Calculated properties

Task: estimate the CCSD(T)//PBE0-D3(BJ) result for the gas-phase reaction SiH2(NH2Me) → SiH2 + MeNH2 (remark: not checked against measurements).
Answer: bond strength as the dissociation enthalpy at T = 298 K 126.3 kJ/mol

Task: estimate the r²SCAN-D4//PBE0-D3(BJ) result for the gas-phase reaction ZnCl(iPr-amd) → ZnCl + iPr-amd (iPr-amd: N,N'-diisopropylacetamidinato) (remark: not checked against measurements).
Answer: bond strength as the dissociation enthalpy at T = 298 K 348.9 kJ/mol